Calculated properties

* VF4 in Cmmm: r²SCAN+U+rVV10 elastic constant (C44) 16.4 GPa, elastic constant (C55) 11.1 GPa, elastic constant (C66) 14.0 GPa
* La3ScSn2 in Immm: r²SCAN elastic constant (C11) 69.4 GPa, elastic constant (C12) 36.9 GPa, elastic constant (C13) 25.3 GPa, elastic constant (C22) 91.2 GPa, elastic constant (C23) 38.6 GPa, elastic constant (C33) 104 GPa
* NaAgF6 in R-3: r²SCAN elastic constant (C15) 6.6 GPa
* AlCuPr in P-62m: r²SCAN elastic constant (C11) 98.7 GPa, elastic constant (C12) 47.4 GPa, elastic constant (C13) 64.4 GPa, elastic constant (C33) 117 GPa, elastic constant (C44) 48.5 GPa
* Sb3Se4 in C2/m: r²SCAN+rVV10 elastic constant (C44) 8.9 GPa, elastic constant (C55) 13.4 GPa, elastic constant (C66) 4.2 GPa, elastic constant (C15) -4.2 GPa, elastic constant (C25) -3.2 GPa, elastic constant (C35) -2.6 GPa
* Zn4Mg7La3 in C2/m: r²SCAN elastic constant (C11) 84.4 GPa, elastic constant (C12) 16.9 GPa, elastic constant (C13) 34.1 GPa, elastic constant (C22) 92.2 GPa, elastic constant (C23) 38.5 GPa, elastic constant (C33) 65.4 GPa
* VZnO3 in P-1: r²SCAN+U elastic constant (C11) 337 GPa, elastic constant (C12) 145 GPa, elastic constant (C13) 97.3 GPa, elastic constant (C22) 244 GPa, elastic constant (C23) 71.8 GPa, elastic constant (C33) 216 GPa
* ZnRuZrSc in P4mm: r²SCAN elastic constant (C11) 218 GPa, elastic constant (C12) 80.4 GPa, elastic constant (C13) 84.9 GPa, elastic constant (C33) 158 GPa, elastic constant (C44) 59.9 GPa, elastic constant (C66) 68.7 GPa